First-principles data

With RPBE//rev-vdW-DF2, we obtain for *RuOF4 + *Al → *RuOF3 + *AlF on Ru(0001) (remark: a lower minimum lies just before the saddle; further bonds break past the saddle; the top lies below the separated reactants or products) an activation barrier from reactants adsorbed at infinite separation of -0.71 eV.
With r2SCAN+rVV10//rev-vdW-DF2, we obtain for *MoO(C2H5)Cl2 + *H → *MoOCl2 + *C2H6 on Mo(110) (remark: the same calculation in rev-vdW-DF2 missed its lab check; the saddle is only one stage's, and another may be higher; DFT didn't follow the whole path) an activation barrier from reactants adsorbed at infinite separation of 1.51 eV.